{"formula": "alpha-Al2O3", "case": "Mo_i, net spin 1 μB at charge -1 and 0 μB at charge -2", "xc": "DFT (r2SCAN)", "remark": "one charge is never the lowest (negative U); such barriers missed their lab check, and real ones can be far lower", "classical thermal barrier for electron capture from the 1D configuration-coordinate model, starting charge state -1 [eV]": 0.00, "nonradiative electron capture barrier in the Marcus approximation, charge state -1 before capture [eV]": 0.00}
{"formula": "aqueous-phase Si–Br bond breaking by F⁻ attack on a Si(SiH3)3–Br cluster representing silicon after halogen etching", "case": "4 further explicit waters, etchant at 1 mol/L, associative path", "xc": "r²SCAN-D4/SMD//B3LYP-D4", "remark": "this method missed its lab check", "free energy of the adduct intermediate relative to the isolated reactants at 25 °C [kJ/mol]": -31.1, "relative free energy of the product complex (PC) at 25 °C, with the sum of the isolated reactants set to zero [kJ/mol]": -34.6}